DFT results

Mg4ZnIn5 [P4/mmm] by HSE06 => computed band gap E_g 0.00 eV
Sc6RuGe2 [P-62m], (10-10) surface plane, film thickness 6.2 Å by HSE06 => computed band gap E_g 0.00 eV